DFT results

r2SCAN on r2SCAN+rVV10 geometries predicts that a C atom (in C8H24GeO2SbSi2; bonded to 3 H and O; one of 2 alike) of the adsorbed product of the step O-Ge(OMe)3* + Sb(SiMe3)3 → O-Ge(OMe)2(Sb(SiMe3)2)* + SiMe3(OMe) (earlier: Ge(OMe)4 binds at O-H and loses OMe as MeOH) on α-cristobalite SiO2(101) with 4.9 Q³ silanols/nm² (coverage 0.61 per nm²) (remark: the product may have lower forms; less sure, as electrons probably drifted into a level that the hole pulls down) has a net Bader charge of the core-ionized carbon atom, core-hole charge included of -0.55 e and a Bader electron gain ΔN of the adsorbate in response to core ionization (overestimates the transferred charge) of 0.08.
r2SCAN predicts that substitutional B on the C site adjacent to substitutional Cl on the C site in 4H-SiC (4H polytype, charge -2, on the C site with 4 Si at 1.88 to 1.90 Å and the C site with 4 Si at 1.89 Å) has a Bader charge of one C atom 3.5 Å from the defect center of -2.75 e, a Bader charge of one Si atom 4.0 Å from the defect center of 1.88 e, a mean QTAIM charge q(C) of 3 atoms 4.1 Å from the centre of the defect of -2.74 e, a Bader charge of one Si atom 4.5 Å from the defect center of 2.73 e, a Bader charge of one C atom 4.5 Å from the defect center of -2.80 e and a Bader charge of one C atom 4.7 Å from the defect center of -2.74 e.
r2SCAN on r2SCAN+rVV10 geometries gives a C atom (in C3H9Si; bonded to 3 H and Si; C-Si 1.88 Å) of reacted SiMe3Cl (split into C3H9Si (on O) and Cl (on Y)) on hydroxylated bixbyite Y2O3(111), with 3.1 bridging OH per nm² (coverage 0.52 per nm²) (remark: other products may be lower) an initial-state Bader charge of C (no core hole) of -0.69 e, a net Bader charge of the core-ionized carbon atom, core-hole charge included of -1.38 e and a Bader electron gain ΔN of the adsorbate in response to core ionization (overestimates the transferred charge) of 0.09.
r2SCAN on r2SCAN+rVV10 geometries predicts that a C atom (in C6H17HfN2O; bonded to 3 H and C; one of 2 alike) of the adsorbed product of the step O-Hf(NEtMe)3* + H2O → O-Hf(NEtMe)2(OH)* + HNEtMe (earlier: Hf(NEtMe)4 binds at O-H and loses NEtMe as HNEtMe) on Ta2O5 (amorphous, 4.7 surface OH per nm²) (coverage 0.79 per nm²) (remark: one small patch, and a learned potential made the glass; the surface is metastable, as it has a lower form; the product may have lower forms) has an initial-state Bader charge of C (no core hole) of 0.01 e, a net Bader charge of the core-ionized carbon atom, core-hole charge included of -1.10 e, a Bader electron gain ΔN of the adsorbate in response to core ionization (overestimates the transferred charge) of 0.06 and a full span of initial-state C 1s XPS shifts within the set of like atoms (highest − lowest) of 0.20 eV.